DFT results

## monoclinic Bi$_{6}$Se$_{2}$Te$_{7}$ (space group C2/m)
rev-vdW-DF2 results
calculated smallest direct gap: 0.306 eV

## monoclinic ZnSiO$_{3}$ (space group C2/m)
PBE+U results
calculated smallest direct gap: 2.983 eV